DFT results

compound & case & functional & remark & ΔE_elec (doublet − quartet) [eV] \\
\hline
gaseous Co(acac)(C4H6)⁻ & quartet, anion of: (acetylacetonato)(butadiene)cobalt & ωB97M-V//ωB97X-D3(BJ) & a ground state's spin is unsure & 0.10 \\
gaseous Cr(CO)4(NH3)⁺ & quartet, cation of: amminetetracarbonylchromium & B2GP-PLYP-D3(BJ)//ωB97X-D3(BJ) & a ground state's spin is unsure; spin-contaminated & -0.24 \\